Calculated properties

Crystal	Space group	Theory	Result
PbAl2HfO6	Amm2	PBEsol	lowest q = 0 optical phonon frequency ν_opt (minus sign if imaginary) 73.96 cm⁻¹; mean high-frequency relative permittivity 4.869; E_onset (α = 10 μm⁻¹) 4.303 eV; reflectance R at λ = 589 nm 16.19 %; index of refraction n for 589 nm light 2.347; extinction coefficient at 589 nm 0.000
SrPdFeAl5	Imm2	PET-OMat-S (machine-learned potential)	lowest q = 0 optical phonon frequency ν_opt (minus sign if imaginary) 68.55 cm⁻¹
ZrCo5	F-43m	EAM (force field)	lowest q = 0 optical phonon frequency ν_opt (minus sign if imaginary) 50.37 cm⁻¹
Ga3Al3As2Sb4	P3m1	PET-OMat-S+D3(BJ) (machine-learned potential)	lowest q = 0 optical phonon frequency ν_opt (minus sign if imaginary) 29.12 cm⁻¹